Computed values

formula & symmetry & case & theory & result \\
\hline
dibismuth tritelluride (Bi2Te3) & - & nanosheet & WC & directionally averaged hole effective mass (harmonic mean) 1.058 m0 \\
Pb4SSe3 & No. 123 & -3% [001] uniaxial strain & GGA-PBEsol & longitudinal stress in uniaxial tension (+) or compression (−) -5.044 GPa \\
Hf3Si3N8 & No. 146 & - & GGA-PBEsol & Debye temperature from elastic constants 467.9 K \\
Cd5S2Se2Te & No. 44 & - & LDA & calculated energy gap 0.33 eV \\